Ni substituting for Si at the (113) twin boundary in C54 TiSi<sub>2</sub>, 1.4 solute atoms per nm², axes named a < b < c / DFT (PBEsol) (remark: not checked against measurements) / segregation energy relative to the equivalent site in bulk TiSi<sub>2</sub> (negative if bound), most stable site: -2.14 eV